{"compound": "ordered Mg₀.₈Zn₀.₂S₀.₈Se₀.₂", "space_group": "#160", "method": "MACE-MPA-0 (machine-learned potential)", "isotropic shear modulus μ (Hill approximation) [GPa]": 20.52, "Hill-averaged Young's modulus [GPa]": 54.84, "C11 [GPa]": 89.85, "C12 [GPa]": 43.09, "C13 [GPa]": 35.64, "C33 [GPa]": 93.93}
{"compound": "half-Heusler YNiSb", "method": "SCAN", "remark": "doubtful: it includes the strain energy of another functional's geometry", "formation energy [eV per atom]": -1.01}
{"compound": "Ba₂CaPbSe₄", "space_group": "#10", "method": "PET-OMat-S (machine-learned potential)", "formation energy [eV per atom]": -1.64}
{"compound": "ZrNb2Pt", "space_group": "P42/mmc", "method": "PBEsol+DMFT", "largest lasting magnetic moment of any d shell in the paramagnetic regime [Bohr magnetons]": 0.134, "largest instantaneous d-shell magnetic moment [Bohr magnetons]": 1.746, "mass enhancement m*/m": 1.089}
{"compound": "Sr₃Sc₂O₆", "space_group": "#139", "system": "(001) in-plane biaxial strain of +2.4%", "method": "r2SCAN meta-GGA", "static relative permittivity": 41.3}
{"compound": "CdSiN₂", "space_group": "#122", "system": "pressure: 5 GPa", "method": "vdW-DF", "atomic volume [Å3/atom]": 12.2}
{"compound": "LaRuCuB2", "space_group": "I-4m2", "method": "r2SCAN meta-GGA", "resistivity ρ at 300 K [micro-ohm cm]": 26.8}
{"compound": "ordered Sn₀.₂₅Si₀.₇₅", "space_group": "#115", "system": "+3% uniaxial strain parallel to [100]", "method": "HSE06 hybrid DFT", "calculated band-gap energy [eV]": 0.72}
{"compound": "PdCu₄Sn", "space_group": "#216", "method": "r2SCAN-L", "atomic volume [Å3/atom]": 14.0}
{"compound": "MgAg₂SiS₄", "space_group": "#31", "method": "HLE16", "m_e* [mₑ]": 0.40}
{"compound": "NbW₃S₂Se₆", "space_group": "#156", "method": "vdW-DF3-opt2", "density of states within about 0.4 eV of the Fermi energy [states/eV per atom]": 0.229}
{"compound": "CrPd4", "space_group": "I4/m", "method": "r2SCAN+rVV10", "remark": "not the ground state", "net spin moment [Bohr magnetons per atom]": 0.70}
{"compound": "ordered BeSe₀.₂₅Te₀.₇₅", "space_group": "#115", "system": "pressure: 2 GPa", "method": "r2SCAN meta-GGA", "remark": "without LO-TO splitting", "ω_max(Γ) [cm⁻¹]": 568}
{"compound": "BaAg₂TiF₈", "space_group": "#10", "method": "DFT (PBEsol)", "atomic volume [Å3/atom]": 15.7}
{"compound": "CoRu₃Ni₄", "space_group": "#123", "method": "WC", "net spin moment [Bohr magnetons per atom]": 0.35}
{"compound": "ordered Sn₀.₈Ge₀.₂Se", "space_group": "#166", "method": "r2SCAN meta-GGA", "formation energy [eV per atom]": -0.35}
{"compound": "ordered Ga₂S₂Te₀.₅Se₀.₅", "space_group": "#44", "method": "PET-OMAD-S (machine-learned potential)", "isotropic shear modulus μ (Hill approximation) [GPa]": 20.90, "Hill-averaged Young's modulus [GPa]": 49.94, "maximum phonon frequency at Γ (simulation cell) [cm⁻¹]": 376.5, "enthalpy of mixing ΔH_mix from the I41md end members Ga₂S₂Te and Ga₂S₂Se [meV atom⁻¹]": 0.583, "Hill-averaged Poisson ratio": 0.195, "longitudinal wave speed c_L in a polycrystal [km s⁻¹]": 3.665}
{"compound": "Lu₂Ni₂Ga", "space_group": "#71", "method": "SevenNet-l3i5 (machine-learned potential)", "isotropic shear modulus μ (Hill approximation) [GPa]": 27.23, "Hill-averaged Young's modulus [GPa]": 75.01, "Hill-averaged Poisson ratio": 0.377, "longitudinal wave speed c_L in a polycrystal [km s⁻¹]": 3.700, "S-wave velocity of the polycrystalline material [km s⁻¹]": 1.642, "elastic-constant Debye temperature T_D [K]": 211.9}
{"compound": "hafnia", "space_group": "#137", "method": "HSE06 hybrid DFT", "calculated band-gap energy [eV]": 6.36, "measured": "HfO2 (phase not stated): band gap 5.8 eV (approximate)"}
{"compound": "CuBC4N4", "space_group": "P-43m", "system": "-1.5% uniaxial strain along [001]", "method": "optB88-vdW", "calculated minimum direct band gap [eV]": 3.448}
{"compound": "Ta₂CO", "space_group": "#123", "method": "MACE-MPA-0 (machine-learned potential)", "C44 [GPa]": 87.37, "Hill-averaged Poisson ratio": 0.357, "longitudinal wave speed c_L in a polycrystal [km s⁻¹]": 6.327, "S-wave velocity of the polycrystalline material [km s⁻¹]": 2.983, "elastic-constant Debye temperature T_D [K]": 447.1}
{"compound": "BaSrCdB₂O₆", "space_group": "#8", "method": "DFT (PBEsol)", "atomic volume [Å3/atom]": 12.8}
{"compound": "SrRuZnH₆", "space_group": "#160", "method": "WC", "m_e* [mₑ]": 0.81}
{"compound": "ordered Ba₀.₅Sr₀.₅Te", "space_group": "#123", "system": "-1% uniaxial strain parallel to [001]", "method": "DFT (PBEsol)", "atomic volume [Å3/atom]": 38.9}